DFT results

1. an O vacancy near the interface of amorphous Al2O3 on amorphous SiO2, 3.0 Å into the amorphous SiO2 from interface 2, at a site bonded to 2 Si: r²SCAN (remark: one site in one model; a metastable level in HSE06; not converged with the cell's size; the same calculation in HSE06 missed its lab check) transition level above valence band of amorphous Al2O3 (+2/+1) 1.44 eV